First-principles data

Calculations on TaK3Te4 (I-43m, #217) with PET-OMat-S (machine-learned potential) (remark: without LO-TO splitting) yield a top zone-centre optical mode of 202 cm⁻¹.
Calculations on MoHgN2 (P63mc, #186) with GGA-PBEsol (remark: without LO-TO splitting) yield a top zone-centre optical mode of 705 cm⁻¹.
Calculations on BiSbAlS4Cl (Cm, #8) (fixed BiSbAlS4Br cell) with HSE06+D3(BJ) (remark: without LO-TO splitting) yield a top zone-centre optical mode of 369 cm⁻¹.
Calculations on ScInAlN3 (P3m1) (at 2 GPa) with r²SCAN (remark: without LO-TO splitting) yield a top zone-centre optical mode of 690 cm⁻¹.